Calculated properties

* ordered Ga0.6Al0.4As0.6Sb0.4 (010) in Cm, monoclinic, film thickness 4.1 Å: HISS+SOC electron affinity 3.5 eV